First-principles data

* PtI2Br2 in P2/m: rVV10 theoretical density 6.662 g/cm^3, avg. NN distance rNN 2.660 angstrom, unit cell dimension a 5.732 angstrom, lattice parameter b 3.883 angstrom, cell length c 6.817 angstrom, lattice parameter β (conventional cell) 90.86 degrees
* Ge2Pb5C in Pmm2: DFT-PBEsol theoretical density 9.359 g/cm^3, avg. NN distance rNN 2.553 angstrom, unit cell dimension a 3.293 angstrom, lattice parameter b 10.54 angstrom, cell length c 6.102 angstrom, average distance from the Pb site to its first coordination shell 3.020 angstrom
* Al1 Hf1 Zn4 in P6/mmm: DFT-r2SCAN theoretical density 8.293 g/cm^3, avg. NN distance rNN 2.621 angstrom, unit cell dimension a 4.313 angstrom, cell length c 5.806 angstrom, ⟨dNN⟩ (Al site, 14-fold coordination) 2.899 angstrom
* Ag2 K1 P1 Te4 in I-42m: DFT-r2SCAN theoretical density 5.097 g/cm^3, avg. NN distance rNN 2.693 angstrom, unit cell dimension a 7.384 angstrom, cell length c 9.514 angstrom, average distance from the Te site to its first coordination shell 2.474 angstrom